β-gallium oxide, Li_Ga–Zn_Ga, charge 0, spin 1/2, on the Ga site with 4 O at a mean 1.84 Å and the Ga site with 4 O at a mean 1.84 Å, about C1 symmetry, nucleus: Li with 4 O at 1.85 to 2.11 Å, part of the defect, 1.93 Å from the atom with the most spin by DD-PBE0 on HSE06 geometries => ⁷Li Fermi contact coupling A_iso -2.93 MHz, axial component b of the ⁷Li hyperfine tensor (A∥ = A_iso + 2b) 2.44 MHz, CQ(⁷Li) 0.28 MHz, net spin within the atom's Voronoi cell -0.003 electrons